Relaxed structures from a DFT study of Pd2Si (P-62m); Fe2P-type structure, in tension along [0001]

They can include metastable forms, forms that only their symmetry keeps from distorting, and reference structures, such as a clean host or a free molecule. Many lattices were held, and may come from another functional.

The crystal (Pd2Si), relaxed in r2SCAN with its tensile strain held at 1% and its other strains free:
{"group": "P-62m", "cell": {"a": 6.451, "c": 3.533}, "sites": [["Pd", "3f", 0, 0.2644, 0], ["Pd", "3g", 0, 0.6064, 0.5], ["Si", "1b", 0, 0, 0.5], ["Si", "2c", "1/3", "2/3", 0]]}

The crystal (Pd2Si), relaxed in r2SCAN with its tensile strain held at 2.5% and its other strains free:
{"group": "P-62m", "cell": {"a": 6.415, "c": 3.585}, "sites": [["Pd", "3f", 0, 0.2637, 0], ["Pd", "3g", 0, 0.6059, 0.5], ["Si", "1b", 0, 0, 0.5], ["Si", "2c", "1/3", "2/3", 0]]}

The crystal (Pd2Si), relaxed in r2SCAN with its tensile strain held at 5% and its other strains free:
{"group": "P-62m", "cell": {"a": 6.358, "c": 3.673}, "sites": [["Pd", "3f", 0, 0.2627, 0], ["Pd", "3g", 0, 0.6052, 0.5], ["Si", "1b", 0, 0, 0.5], ["Si", "2c", "1/3", "2/3", 0]]}

The crystal (Pd2Si), relaxed in r2SCAN with its tensile strain held at 7.5% and its other strains free:
{"group": "P-62m", "cell": {"a": 6.305, "c": 3.76}, "sites": [["Pd", "3f", 0, 0.2621, 0], ["Pd", "3g", 0, 0.6049, 0.5], ["Si", "1b", 0, 0, 0.5], ["Si", "2c", "1/3", "2/3", 0]]}

The crystal (Pd2Si), relaxed in r2SCAN with its tensile strain held at 10% and its other strains free:
{"group": "P-62m", "cell": {"a": 6.259, "c": 3.847}, "sites": [["Pd", "3f", 0, 0.2617, 0], ["Pd", "3g", 0, 0.6049, 0.5], ["Si", "1b", 0, 0, 0.5], ["Si", "2c", "1/3", "2/3", 0]]}

The crystal (Pd2Si), relaxed in r2SCAN with its tensile strain held at 12.5% and its other strains free:
{"group": "P-62m", "cell": {"a": 6.217, "c": 3.935}, "sites": [["Pd", "3f", 0, 0.2614, 0], ["Pd", "3g", 0, 0.605, 0.5], ["Si", "1b", 0, 0, 0.5], ["Si", "2c", "1/3", "2/3", 0]]}

The crystal (Pd2Si), relaxed in r2SCAN with its tensile strain held at 15% and its other strains free:
{"group": "P-62m", "cell": {"a": 6.18, "c": 4.022}, "sites": [["Pd", "3f", 0, 0.2614, 0], ["Pd", "3g", 0, 0.6054, 0.5], ["Si", "1b", 0, 0, 0.5], ["Si", "2c", "1/3", "2/3", 0]]}

The crystal (Pd2Si), relaxed in r2SCAN with its tensile strain held at 17.5% and its other strains free:
{"group": "P-62m", "cell": {"a": 6.147, "c": 4.11}, "sites": [["Pd", "3f", 0, 0.2611, 0], ["Pd", "3g", 0, 0.6055, 0.5], ["Si", "1b", 0, 0, 0.5], ["Si", "2c", "1/3", "2/3", 0]]}

The crystal (Pd2Si), relaxed in r2SCAN with its tensile strain held at 20% and its other strains free:
{"group": "P-62m", "cell": {"a": 6.117, "c": 4.197}, "sites": [["Pd", "3f", 0, 0.261, 0], ["Pd", "3g", 0, 0.6057, 0.5], ["Si", "1b", 0, 0, 0.5], ["Si", "2c", "1/3", "2/3", 0]]}

The crystal (Pd2Si), relaxed in r2SCAN with its tensile strain held at 22.5% and its other strains free:
{"group": "P-62m", "cell": {"a": 6.089, "c": 4.285}, "sites": [["Pd", "3f", 0, 0.261, 0], ["Pd", "3g", 0, 0.6059, 0.5], ["Si", "1b", 0, 0, 0.5], ["Si", "2c", "1/3", "2/3", 0]]}

The crystal (Pd2Si), relaxed in r2SCAN with its tensile strain held at 25% and its other strains free:
{"group": "P-62m", "cell": {"a": 6.065, "c": 4.372}, "sites": [["Pd", "3f", 0, 0.2608, 0], ["Pd", "3g", 0, 0.606, 0.5], ["Si", "1b", 0, 0, 0.5], ["Si", "2c", "1/3", "2/3", 0]]}

The crystal (Pd2Si), relaxed in r2SCAN with its tensile strain held at 27.5% and its other strains free:
{"group": "P-62m", "cell": {"a": 6.043, "c": 4.46}, "sites": [["Pd", "3f", 0, 0.2606, 0], ["Pd", "3g", 0, 0.6059, 0.5], ["Si", "1b", 0, 0, 0.5], ["Si", "2c", "1/3", "2/3", 0]]}

The crystal (Pd2Si), relaxed in r2SCAN with its tensile strain held at 30% and its other strains free:
{"group": "P-62m", "cell": {"a": 6.021, "c": 4.547}, "sites": [["Pd", "3f", 0, 0.2604, 0], ["Pd", "3g", 0, 0.6059, 0.5], ["Si", "1b", 0, 0, 0.5], ["Si", "2c", "1/3", "2/3", 0]]}

The crystal (Pd2Si), relaxed in r2SCAN with its tensile strain held at 32.5% and its other strains free:
{"group": "P-62m", "cell": {"a": 6.0, "c": 4.634}, "sites": [["Pd", "3f", 0, 0.2601, 0], ["Pd", "3g", 0, 0.6057, 0.5], ["Si", "1b", 0, 0, 0.5], ["Si", "2c", "1/3", "2/3", 0]]}

The crystal (Pd2Si), relaxed in r2SCAN with its tensile strain held at 35% and its other strains free:
{"group": "P-62m", "cell": {"a": 5.983, "c": 4.722}, "sites": [["Pd", "3f", 0, 0.2601, 0], ["Pd", "3g", 0, 0.6057, 0.5], ["Si", "1b", 0, 0, 0.5], ["Si", "2c", "1/3", "2/3", 0]]}

The crystal (Pd2Si), relaxed in r2SCAN with its tensile strain held at 37.5% and its other strains free:
{"group": "P-62m", "cell": {"a": 5.968, "c": 4.809}, "sites": [["Pd", "3f", 0, 0.2599, 0], ["Pd", "3g", 0, 0.606, 0.5], ["Si", "1b", 0, 0, 0.5], ["Si", "2c", "1/3", "2/3", 0]]}

The crystal (Pd2Si), relaxed in r2SCAN with its tensile strain held at 40% and its other strains free:
{"group": "P-62m", "cell": {"a": 5.953, "c": 4.897}, "sites": [["Pd", "3f", 0, 0.2598, 0], ["Pd", "3g", 0, 0.6065, 0.5], ["Si", "1b", 0, 0, 0.5], ["Si", "2c", "1/3", "2/3", 0]]}

The crystal (Pd2Si), relaxed in r2SCAN with its tensile strain held at 45% and its other strains free:
{"group": "P-62m", "cell": {"a": 5.935, "c": 5.072}, "sites": [["Pd", "3f", 0, 0.2598, 0], ["Pd", "3g", 0, 0.6083, 0.5], ["Si", "1b", 0, 0, 0.5], ["Si", "2c", "1/3", "2/3", 0]]}

The crystal (Pd2Si), relaxed in r2SCAN with its tensile strain held at 47.5% and its other strains free:
{"group": "P-62m", "cell": {"a": 5.927, "c": 5.159}, "sites": [["Pd", "3f", 0, 0.2594, 0], ["Pd", "3g", 0, 0.6089, 0.5], ["Si", "1b", 0, 0, 0.5], ["Si", "2c", "1/3", "2/3", 0]]}

The crystal (Pd2Si), relaxed in r2SCAN with its tensile strain held at 50% and its other strains free:
{"group": "P-62m", "cell": {"a": 5.915, "c": 5.247}, "sites": [["Pd", "3f", 0, 0.2596, 0], ["Pd", "3g", 0, 0.6093, 0.5], ["Si", "1b", 0, 0, 0.5], ["Si", "2c", "1/3", "2/3", 0]]}

The crystal (Pd2Si), relaxed in r2SCAN with its tensile strain held at 42.5% and its other strains free:
{"group": "P-62m", "cell": {"a": 5.943, "c": 4.984}, "sites": [["Pd", "3f", 0, 0.2597, 0], ["Pd", "3g", 0, 0.6072, 0.5], ["Si", "1b", 0, 0, 0.5], ["Si", "2c", "1/3", "2/3", 0]]}

The crystal (Pd2Si), relaxed in PBEsol with its tensile strain held at 1% and its other strains free:
{"group": "P-62m", "cell": {"a": 6.443, "c": 3.483}, "sites": [["Pd", "3f", 0, 0.2647, 0], ["Pd", "3g", 0, 0.6063, 0.5], ["Si", "1b", 0, 0, 0.5], ["Si", "2c", "1/3", "2/3", 0]]}

The crystal (Pd2Si), relaxed in PBEsol with its tensile strain held at 2.5% and its other strains free:
{"group": "P-62m", "cell": {"a": 6.405, "c": 3.535}, "sites": [["Pd", "3f", 0, 0.2638, 0], ["Pd", "3g", 0, 0.6055, 0.5], ["Si", "1b", 0, 0, 0.5], ["Si", "2c", "1/3", "2/3", 0]]}

The crystal (Pd2Si), relaxed in PBEsol with its tensile strain held at 5% and its other strains free:
{"group": "P-62m", "cell": {"a": 6.347, "c": 3.621}, "sites": [["Pd", "3f", 0, 0.2624, 0], ["Pd", "3g", 0, 0.6044, 0.5], ["Si", "1b", 0, 0, 0.5], ["Si", "2c", "1/3", "2/3", 0]]}

The crystal (Pd2Si), relaxed in PBEsol with its tensile strain held at 7.5% and its other strains free:
{"group": "P-62m", "cell": {"a": 6.291, "c": 3.707}, "sites": [["Pd", "3f", 0, 0.2614, 0], ["Pd", "3g", 0, 0.6035, 0.5], ["Si", "1b", 0, 0, 0.5], ["Si", "2c", "1/3", "2/3", 0]]}

The crystal (Pd2Si), relaxed in PBEsol with its tensile strain held at 10% and its other strains free:
{"group": "P-62m", "cell": {"a": 6.243, "c": 3.794}, "sites": [["Pd", "3f", 0, 0.2608, 0], ["Pd", "3g", 0, 0.603, 0.5], ["Si", "1b", 0, 0, 0.5], ["Si", "2c", "1/3", "2/3", 0]]}

The crystal (Pd2Si), relaxed in PBEsol with its tensile strain held at 12.5% and its other strains free:
{"group": "P-62m", "cell": {"a": 6.199, "c": 3.88}, "sites": [["Pd", "3f", 0, 0.2603, 0], ["Pd", "3g", 0, 0.6027, 0.5], ["Si", "1b", 0, 0, 0.5], ["Si", "2c", "1/3", "2/3", 0]]}

The crystal (Pd2Si), relaxed in PBEsol with its tensile strain held at 15% and its other strains free:
{"group": "P-62m", "cell": {"a": 6.159, "c": 3.966}, "sites": [["Pd", "3f", 0, 0.2601, 0], ["Pd", "3g", 0, 0.6025, 0.5], ["Si", "1b", 0, 0, 0.5], ["Si", "2c", "1/3", "2/3", 0]]}

The crystal (Pd2Si), relaxed in PBEsol with its tensile strain held at 17.5% and its other strains free:
{"group": "P-62m", "cell": {"a": 6.122, "c": 4.052}, "sites": [["Pd", "3f", 0, 0.2598, 0], ["Pd", "3g", 0, 0.6023, 0.5], ["Si", "1b", 0, 0, 0.5], ["Si", "2c", "1/3", "2/3", 0]]}

The crystal (Pd2Si), relaxed in PBEsol with its tensile strain held at 20% and its other strains free:
{"group": "P-62m", "cell": {"a": 6.092, "c": 4.138}, "sites": [["Pd", "3f", 0, 0.2595, 0], ["Pd", "3g", 0, 0.6021, 0.5], ["Si", "1b", 0, 0, 0.5], ["Si", "2c", "1/3", "2/3", 0]]}

The crystal (Pd2Si), relaxed in PBEsol with its tensile strain held at 22.5% and its other strains free:
{"group": "P-62m", "cell": {"a": 6.063, "c": 4.225}, "sites": [["Pd", "3f", 0, 0.2594, 0], ["Pd", "3g", 0, 0.602, 0.5], ["Si", "1b", 0, 0, 0.5], ["Si", "2c", "1/3", "2/3", 0]]}

The crystal (Pd2Si), relaxed in PBEsol with its tensile strain held at 25% and its other strains free:
{"group": "P-62m", "cell": {"a": 6.034, "c": 4.311}, "sites": [["Pd", "3f", 0, 0.2592, 0], ["Pd", "3g", 0, 0.6017, 0.5], ["Si", "1b", 0, 0, 0.5], ["Si", "2c", "1/3", "2/3", 0]]}

The crystal (Pd2Si), relaxed in PBEsol with its tensile strain held at 27.5% and its other strains free:
{"group": "P-62m", "cell": {"a": 6.011, "c": 4.397}, "sites": [["Pd", "3f", 0, 0.2589, 0], ["Pd", "3g", 0, 0.6013, 0.5], ["Si", "1b", 0, 0, 0.5], ["Si", "2c", "1/3", "2/3", 0]]}

The crystal (Pd2Si), relaxed in PBEsol with its tensile strain held at 30% and its other strains free:
{"group": "P-62m", "cell": {"a": 5.986, "c": 4.483}, "sites": [["Pd", "3f", 0, 0.2588, 0], ["Pd", "3g", 0, 0.6009, 0.5], ["Si", "1b", 0, 0, 0.5], ["Si", "2c", "1/3", "2/3", 0]]}

The crystal (Pd2Si), relaxed in PBEsol with its tensile strain held at 32.5% and its other strains free:
{"group": "P-62m", "cell": {"a": 5.966, "c": 4.57}, "sites": [["Pd", "3f", 0, 0.2583, 0], ["Pd", "3g", 0, 0.6001, 0.5], ["Si", "1b", 0, 0, 0.5], ["Si", "2c", "1/3", "2/3", 0]]}

The crystal (Pd2Si), relaxed in PBEsol with its tensile strain held at 35% and its other strains free:
{"group": "P-62m", "cell": {"a": 5.945, "c": 4.656}, "sites": [["Pd", "3f", 0, 0.2588, 0], ["Pd", "3g", 0, 0.6002, 0.5], ["Si", "1b", 0, 0, 0.5], ["Si", "2c", "1/3", "2/3", 0]]}

The crystal (Pd2Si), relaxed in PBEsol with its tensile strain held at 37.5% and its other strains free:
{"group": "P-62m", "cell": {"a": 5.929, "c": 4.742}, "sites": [["Pd", "3f", 0, 0.2586, 0], ["Pd", "3g", 0, 0.6002, 0.5], ["Si", "1b", 0, 0, 0.5], ["Si", "2c", "1/3", "2/3", 0]]}

The crystal (Pd2Si), relaxed in PBEsol with its tensile strain held at 40% and its other strains free:
{"group": "P-62m", "cell": {"a": 5.916, "c": 4.828}, "sites": [["Pd", "3f", 0, 0.2582, 0], ["Pd", "3g", 0, 0.6002, 0.5], ["Si", "1b", 0, 0, 0.5], ["Si", "2c", "1/3", "2/3", 0]]}

The crystal (Pd2Si), relaxed in PBEsol with its tensile strain held at 42.5% and its other strains free:
{"group": "P-62m", "cell": {"a": 5.903, "c": 4.914}, "sites": [["Pd", "3f", 0, 0.258, 0], ["Pd", "3g", 0, 0.6004, 0.5], ["Si", "1b", 0, 0, 0.5], ["Si", "2c", "1/3", "2/3", 0]]}

The crystal (Pd2Si), relaxed in PBEsol with its tensile strain held at 47.5% and its other strains free:
{"group": "P-62m", "cell": {"a": 5.88, "c": 5.087}, "sites": [["Pd", "3f", 0, 0.2579, 0], ["Pd", "3g", 0, 0.6012, 0.5], ["Si", "1b", 0, 0, 0.5], ["Si", "2c", "1/3", "2/3", 0]]}

The crystal (Pd2Si), relaxed in PBEsol with its tensile strain held at 50% and its other strains free:
{"group": "P-62m", "cell": {"a": 5.87, "c": 5.173}, "sites": [["Pd", "3f", 0, 0.2577, 0], ["Pd", "3g", 0, 0.6013, 0.5], ["Si", "1b", 0, 0, 0.5], ["Si", "2c", "1/3", "2/3", 0]]}

The crystal (Pd2Si), relaxed in PBEsol with its tensile strain held at 45% and its other strains free:
{"group": "P-62m", "cell": {"a": 5.89, "c": 5.001}, "sites": [["Pd", "3f", 0, 0.258, 0], ["Pd", "3g", 0, 0.6005, 0.5], ["Si", "1b", 0, 0, 0.5], ["Si", "2c", "1/3", "2/3", 0]]}

The crystal (Pd2Si), relaxed in RPBE with its tensile strain held at 1% and its other strains free:
{"group": "P-62m", "cell": {"a": 6.544, "c": 3.578}, "sites": [["Pd", "3f", 0, 0.2645, 0], ["Pd", "3g", 0, 0.606, 0.5], ["Si", "1b", 0, 0, 0.5], ["Si", "2c", "1/3", "2/3", 0]]}

The crystal (Pd2Si), relaxed in RPBE with its tensile strain held at 2.5% and its other strains free:
{"group": "P-62m", "cell": {"a": 6.507, "c": 3.631}, "sites": [["Pd", "3f", 0, 0.2639, 0], ["Pd", "3g", 0, 0.6056, 0.5], ["Si", "1b", 0, 0, 0.5], ["Si", "2c", "1/3", "2/3", 0]]}

The crystal (Pd2Si), relaxed in RPBE with its tensile strain held at 5% and its other strains free:
{"group": "P-62m", "cell": {"a": 6.449, "c": 3.72}, "sites": [["Pd", "3f", 0, 0.2629, 0], ["Pd", "3g", 0, 0.6049, 0.5], ["Si", "1b", 0, 0, 0.5], ["Si", "2c", "1/3", "2/3", 0]]}

The crystal (Pd2Si), relaxed in RPBE with its tensile strain held at 7.5% and its other strains free:
{"group": "P-62m", "cell": {"a": 6.395, "c": 3.808}, "sites": [["Pd", "3f", 0, 0.2623, 0], ["Pd", "3g", 0, 0.6047, 0.5], ["Si", "1b", 0, 0, 0.5], ["Si", "2c", "1/3", "2/3", 0]]}

The crystal (Pd2Si), relaxed in RPBE with its tensile strain held at 10% and its other strains free:
{"group": "P-62m", "cell": {"a": 6.348, "c": 3.897}, "sites": [["Pd", "3f", 0, 0.2619, 0], ["Pd", "3g", 0, 0.6045, 0.5], ["Si", "1b", 0, 0, 0.5], ["Si", "2c", "1/3", "2/3", 0]]}

The crystal (Pd2Si), relaxed in RPBE with its tensile strain held at 12.5% and its other strains free:
{"group": "P-62m", "cell": {"a": 6.306, "c": 3.986}, "sites": [["Pd", "3f", 0, 0.2617, 0], ["Pd", "3g", 0, 0.6047, 0.5], ["Si", "1b", 0, 0, 0.5], ["Si", "2c", "1/3", "2/3", 0]]}

The crystal (Pd2Si), relaxed in RPBE with its tensile strain held at 15% and its other strains free:
{"group": "P-62m", "cell": {"a": 6.268, "c": 4.074}, "sites": [["Pd", "3f", 0, 0.2616, 0], ["Pd", "3g", 0, 0.605, 0.5], ["Si", "1b", 0, 0, 0.5], ["Si", "2c", "1/3", "2/3", 0]]}

The crystal (Pd2Si), relaxed in RPBE with its tensile strain held at 17.5% and its other strains free:
{"group": "P-62m", "cell": {"a": 6.234, "c": 4.163}, "sites": [["Pd", "3f", 0, 0.2616, 0], ["Pd", "3g", 0, 0.6054, 0.5], ["Si", "1b", 0, 0, 0.5], ["Si", "2c", "1/3", "2/3", 0]]}

The crystal (Pd2Si), relaxed in RPBE with its tensile strain held at 20% and its other strains free:
{"group": "P-62m", "cell": {"a": 6.205, "c": 4.251}, "sites": [["Pd", "3f", 0, 0.2615, 0], ["Pd", "3g", 0, 0.6057, 0.5], ["Si", "1b", 0, 0, 0.5], ["Si", "2c", "1/3", "2/3", 0]]}

The crystal (Pd2Si), relaxed in RPBE with its tensile strain held at 22.5% and its other strains free:
{"group": "P-62m", "cell": {"a": 6.179, "c": 4.34}, "sites": [["Pd", "3f", 0, 0.2615, 0], ["Pd", "3g", 0, 0.6062, 0.5], ["Si", "1b", 0, 0, 0.5], ["Si", "2c", "1/3", "2/3", 0]]}

The crystal (Pd2Si), relaxed in RPBE with its tensile strain held at 25% and its other strains free:
{"group": "P-62m", "cell": {"a": 6.154, "c": 4.428}, "sites": [["Pd", "3f", 0, 0.2613, 0], ["Pd", "3g", 0, 0.6064, 0.5], ["Si", "1b", 0, 0, 0.5], ["Si", "2c", "1/3", "2/3", 0]]}

The crystal (Pd2Si), relaxed in RPBE with its tensile strain held at 27.5% and its other strains free:
{"group": "P-62m", "cell": {"a": 6.132, "c": 4.517}, "sites": [["Pd", "3f", 0, 0.2612, 0], ["Pd", "3g", 0, 0.6065, 0.5], ["Si", "1b", 0, 0, 0.5], ["Si", "2c", "1/3", "2/3", 0]]}

The crystal (Pd2Si), relaxed in RPBE with its tensile strain held at 30% and its other strains free:
{"group": "P-62m", "cell": {"a": 6.112, "c": 4.606}, "sites": [["Pd", "3f", 0, 0.261, 0], ["Pd", "3g", 0, 0.6066, 0.5], ["Si", "1b", 0, 0, 0.5], ["Si", "2c", "1/3", "2/3", 0]]}

The crystal (Pd2Si), relaxed in RPBE with its tensile strain held at 32.5% and its other strains free:
{"group": "P-62m", "cell": {"a": 6.093, "c": 4.694}, "sites": [["Pd", "3f", 0, 0.2609, 0], ["Pd", "3g", 0, 0.6068, 0.5], ["Si", "1b", 0, 0, 0.5], ["Si", "2c", "1/3", "2/3", 0]]}

The crystal (Pd2Si), relaxed in RPBE with its tensile strain held at 35% and its other strains free:
{"group": "P-62m", "cell": {"a": 6.077, "c": 4.783}, "sites": [["Pd", "3f", 0, 0.2607, 0], ["Pd", "3g", 0, 0.6071, 0.5], ["Si", "1b", 0, 0, 0.5], ["Si", "2c", "1/3", "2/3", 0]]}

The crystal (Pd2Si), relaxed in RPBE with its tensile strain held at 37.5% and its other strains free:
{"group": "P-62m", "cell": {"a": 6.062, "c": 4.871}, "sites": [["Pd", "3f", 0, 0.2607, 0], ["Pd", "3g", 0, 0.6078, 0.5], ["Si", "1b", 0, 0, 0.5], ["Si", "2c", "1/3", "2/3", 0]]}

The crystal (Pd2Si), relaxed in RPBE with its tensile strain held at 42.5% and its other strains free:
{"group": "P-62m", "cell": {"a": 6.041, "c": 5.048}, "sites": [["Pd", "3f", 0, 0.2607, 0], ["Pd", "3g", 0, 0.6095, 0.5], ["Si", "1b", 0, 0, 0.5], ["Si", "2c", "1/3", "2/3", 0]]}

The crystal (Pd2Si), relaxed in RPBE with its tensile strain held at 45% and its other strains free:
{"group": "P-62m", "cell": {"a": 6.034, "c": 5.137}, "sites": [["Pd", "3f", 0, 0.2604, 0], ["Pd", "3g", 0, 0.6101, 0.5], ["Si", "1b", 0, 0, 0.5], ["Si", "2c", "1/3", "2/3", 0]]}

The crystal (Pd2Si), relaxed in RPBE with its tensile strain held at 47.5% and its other strains free:
{"group": "P-62m", "cell": {"a": 6.024, "c": 5.226}, "sites": [["Pd", "3f", 0, 0.2604, 0], ["Pd", "3g", 0, 0.6106, 0.5], ["Si", "1b", 0, 0, 0.5], ["Si", "2c", "1/3", "2/3", 0]]}

The crystal (Pd2Si), relaxed in RPBE with its tensile strain held at 40% and its other strains free:
{"group": "P-62m", "cell": {"a": 6.051, "c": 4.96}, "sites": [["Pd", "3f", 0, 0.2607, 0], ["Pd", "3g", 0, 0.6084, 0.5], ["Si", "1b", 0, 0, 0.5], ["Si", "2c", "1/3", "2/3", 0]]}
